{"compound": "Nb2PtSn", "space_group": "P4/mmm", "method": "r2SCAN", "interband contribution to ε_2 at 3 eV": 12, "interband contribution to ε_2 at 5 eV": 12}
{"compound": "TiMnIr2", "space_group": "Fm-3m", "method": "r2SCAN", "average Bader volume of Ti [Å^3]": 8.5, "average Bader volume of Mn [Å^3]": 9.7, "average Bader volume of Ir [Å^3]": 19.8}
{"compound": "Ba2SrFe2O6", "space_group": "I4/mmm", "method": "r2SCAN+U", "principal EFG component V_zz at the Ba site [×10²¹ V/m²]": -1.80, "EFG asymmetry parameter η at the Ba site": 0.00, "magnitude of C_Q(Ba) [MHz]": 10.3, "highest Ba NQR frequency [MHz]": 5.13, "principal EFG component V_zz at the Sr site [×10²¹ V/m²]": -5.19, "EFG asymmetry parameter η at the Sr site": 0.00}
{"compound": "Nb10Si6C", "space_group": "P-31m", "method": "r2SCAN", "spectral reflectance R(λ) at 450 nm [%]": 50, "spectral reflectance R(λ) at 550 nm [%]": 53, "spectral reflectance R(λ) at 633 nm [%]": 58, "spectral reflectance R(λ) at 650 nm [%]": 57}